According to HISS, W on Ga's site in beta-Ga2O3 (C2/m) (on the Ga site with 6 O neighbours at a mean 2.00 Å, net spin 0 μB at charge +3 and 1 μB at charge +2) (remark: such values missed their lab check) has a photon energy of vertical emission on electron capture at charge +3, if radiative of 1.75 eV and a vertical photoionization energy for electron emission from charge state +2 of 4.23 eV.
According to HISS, a lead-for-silicon substitution in beta-Si3N4 (P63/m, no. 176) (total magnetization (μB): 1 for q = -1, 0 for q = -2) (remark: one charge is never the lowest (negative U); it has rearranged away from the named sites; such values missed their lab check) has a photon energy of vertical emission on electron capture at charge -1, if radiative of 0.64 eV, a vertical photoionization energy for electron emission from charge state -2 of 4.89 eV, a vertical optical emission energy, defect to valence band, charge -2 before capture of 1.73 eV and a vertical absorption energy for exciting a valence band electron to the defect at charge -1 of 5.98 eV.
At the DFT (r2SCAN) level, interstitial ruthenium in alpha-Al2O3 (R-3c, no. 167) (total magnetization (μB): 1 for q = +1, 2 for q = 0) (remark: the spin is unsure; such energies were too low in their lab check) shows a photon energy of vertical emission on electron capture at charge +1, if radiative of 0.23 eV, a vertical photoionization energy for electron emission from charge state 0 of 3.37 eV, a vertical optical emission energy, defect to valence band, charge 0 before capture of 3.78 eV and a vertical absorption energy for exciting a valence band electron to the defect at charge +1 of 6.92 eV.
At the HISS level, interstitial molybdenum in monoclinic HfO2 (P21/c, no. 14) (total magnetization (μB): 1 for q = +1, 0 for q = 0) (remark: the spin is unsure; the host also self-traps holes; such values missed their lab check) shows a vertical optical emission energy, defect to valence band, charge 0 before capture of 4.35 eV and a vertical absorption energy for exciting a valence band electron to the defect at charge +1 of 6.06 eV.
At the hybrid DFT (HSE06) level, a vacancy of In in InGaZnO4 (P2/m) (with its cations ordered, on the In site with 6 O neighbours at a mean 2.19 Å, net spin 2 μB at charge -1 and 1 μB at charge -2) (remark: one charge is never the lowest (negative U); such energies were too low in their lab check) shows a photon energy of vertical emission on electron capture at charge -1, if radiative of 0.55 eV and a vertical absorption energy for exciting a valence band electron to the defect at charge -1 of 2.47 eV.
According to HISS, interstitial carbon in aluminum nitride AlN (total spin moment of 1 μB in the -1 charge state and 0 μB in the -2 charge state, with a metastable structure in the -2 charge state) (remark: such values missed their lab check) has a photon energy of vertical emission on electron capture at charge -1, if radiative of 0.21 eV, a vertical photoionization energy for electron emission from charge state -2 of 2.51 eV, a vertical optical emission energy, defect to valence band, charge -2 before capture of 4.11 eV and a vertical absorption energy for exciting a valence band electron to the defect at charge -1 of 6.41 eV.
At the HISS level, a ruthenium-for-zirconium substitution in monoclinic ZrO2 (P21/c, no. 14) (total magnetization (μB): 1 for q = -1, 0 for q = -2) (remark: the host also self-traps holes; such values missed their lab check) shows a vertical optical emission energy, defect to valence band, charge -2 before capture of 3.61 eV and a vertical absorption energy for exciting a valence band electron to the defect at charge -1 of 5.53 eV.
According to DD-r2SCAN, a lattice vacancy in Si (total magnetization (μB): 1 for q = +1, 0 for q = 0) (remark: the spin is unsure; a lower electronic state was found; may be wrong, to judge by measurements; such values missed their lab check) has a photon energy of vertical emission on electron capture at charge +1, if radiative of 0.41 eV and a vertical absorption energy for exciting a valence band electron to the defect at charge +1 of 0.74 eV.
According to hybrid DFT (HSE06), a sulfur-for-silicon substitution in zinc-blende Si0.5Ge0.5 (F-43m, no. 216) (ordered-alloy cell, N↑ − N↓ equivalent to 0 μB with defect charge +2 and 1 μB with defect charge +1) (remark: such energies were too low in their lab check) has a photon energy of vertical emission on electron capture at charge +2, if radiative of 0.64 eV, a vertical photoionization energy for electron emission from charge state +1 of 0.71 eV, a vertical optical emission energy, defect to valence band, charge +1 before capture of 0.38 eV and a vertical absorption energy for exciting a valence band electron to the defect at charge +2 of 0.45 eV.
According to DFT (r2SCAN), a gold-for-gallium substitution in gallium phosphide GaP (total magnetization (μB): 2 for q = 0, 1 for q = -1) (remark: the spin is unsure; such energies were too low in their lab check) has a photon energy of vertical emission on electron capture at charge 0, if radiative of 1.29 eV, a vertical photoionization energy for electron emission from charge state -1 of 1.52 eV, a vertical optical emission energy, defect to valence band, charge -1 before capture of 0.32 eV and a vertical absorption energy for exciting a valence band electron to the defect at charge 0 of 0.56 eV.
At the hybrid DFT (HSE06) level, a rhenium-for-silicon substitution in alpha-quartz SiO2 (P3221, no. 154) (total magnetization (μB): 1 for q = +2, 2 for q = +1) (remark: such energies were too low in their lab check) shows a photon energy of vertical emission on electron capture at charge +2, if radiative of 4.96 eV, a vertical photoionization energy for electron emission from charge state +1 of 7.51 eV, a vertical optical emission energy, defect to valence band, charge +1 before capture of 0.31 eV and a vertical absorption energy for exciting a valence band electron to the defect at charge +2 of 2.86 eV.
At the DD-r2SCAN level, Cu on Ga's site in wurtzite GaN (P63mc) (net spin 2 μB at charge 0 and 1 μB at charge -1) (remark: such values missed their lab check) shows a photon energy of vertical emission on electron capture at charge 0, if radiative of 1.96 eV, a vertical photoionization energy for electron emission from charge state -1 of 2.86 eV, a vertical optical emission energy, defect to valence band, charge -1 before capture of 0.83 eV and a vertical absorption energy for exciting a valence band electron to the defect at charge 0 of 1.73 eV.
At the DD-r2SCAN level, a silicon–carbon divacancy in 4H-SiC (carbon and silicon sites both quasi-cubic, net magnetic moments of 1 and 0 μB for charge states -1 and -2 respectively, charge state -2 in a metastable configuration) (remark: such values missed their lab check) shows a photon energy of vertical emission on electron capture at charge -1, if radiative of 0.58 eV, a vertical photoionization energy for electron emission from charge state -2 of 1.32 eV, a vertical optical emission energy, defect to valence band, charge -2 before capture of 2.18 eV and a vertical absorption energy for exciting a valence band electron to the defect at charge -1 of 2.92 eV.
According to hybrid DFT (HSE06), niobium on a lattice site in Ge (total magnetization (μB): 1 for q = 0, 2 for q = -1) (remark: such energies were too low in their lab check) has a photon energy of vertical emission on electron capture at charge 0, if radiative of 0.61 eV, a vertical photoionization energy for electron emission from charge state -1 of 0.67 eV, a vertical optical emission energy, defect to valence band, charge -1 before capture of 0.12 eV and a vertical absorption energy for exciting a valence band electron to the defect at charge 0 of 0.19 eV.
According to DD-r2SCAN, P on Ga's site in zinc-blende GaAs (F-43m) (net spin 1 μB at charge +1 and 0 μB at charge 0, in a metastable form at charge 0) (remark: the same atoms are lower as another defect; such values missed their lab check) has a photon energy of vertical emission on electron capture at charge +1, if radiative of 0.25 eV, a vertical photoionization energy for electron emission from charge state 0 of 0.52 eV, a vertical optical emission energy, defect to valence band, charge 0 before capture of 0.83 eV and a vertical absorption energy for exciting a valence band electron to the defect at charge +1 of 1.10 eV.
At the DD-r2SCAN level, a chromium-for-indium substitution in bixbyite In2O3 (Ia-3, no. 206) (In site surrounded by 6 O atoms averaging 2.19 Å away, m_tot(q = +1) = 2 μB, m_tot(q = 0) = 3 μB, q = 0 not in its ground-state configuration) (remark: the host also self-traps holes; such values missed their lab check) shows a vertical optical emission energy, defect to valence band, charge 0 before capture of 0.64 eV and a vertical absorption energy for exciting a valence band electron to the defect at charge +1 of 2.87 eV.